r2SCAN+rVV10 predicts that BaMnGe$_{3}$O$_{9}$ (space group P$\bar{6}$c2) has a magnetic moment of 0.00 μB/atom.
r2SCAN+U predicts that Cs$_{2}$Mn$_{2}$O$_{5}$ (space group I2$_{1}$3) has a formation energy of -1.67 eV/atom.
r2SCAN+rVV10 gives NaZnP (space group P4/nmm) a volume of 18.3 Å³/atom.
PBE gives Na$_{2}$S$_{2}$O$_{6}$ (space group C2/m) a density of 2.48 g/cm³, an energy above competing phases of 29 meV/atom and a cohesive energy of 4.27 eV/atom.